DFT results

NbGa3(112) (I4/mmm) grown on HfZrO4(001) (P-1) [baddeleyite (001)] was studied in r2SCAN+rVV10 (remark: this method failed a lab check: work of separation), where its work of separation equals 1.54 J/m².
Bi(0001) (R-3m) grown on PtS2(0001) (P-3m1) was studied in r2SCAN+rVV10 (remark: this method failed a lab check: work of separation), where its work of separation equals 0.37 J/m².
LaInO3(100) (Pnma) grown on LaSeF(10-12) (P63/mmc) was studied in r2SCAN+rVV10, where its work of separation equals 1.62 J/m², its shortest distance across equals 2.21 Å and its interface dipole equals 0.19 eV.
NaCl(110) (Fm-3m) grown on BaGeF6(11-20) (R-3m) was studied in r2SCAN+rVV10, where its work of separation equals 0.29 J/m², its shortest distance across equals 2.33 Å and its interface dipole equals -0.02 eV.